Computed values

Al3AsInP3(010) in #8, slab thickness = 9.9 Å | N12-SX | calculated energy band gap 1.67 eV
HfN4Nb2Zr in #156, bismuth-for-niobium substitution (site 1 of 2), 1/8 substitution | DFT-HSE06 | density of states N(E) averaged over approximately EF ± 0.4 eV 0.172 states/eV per atom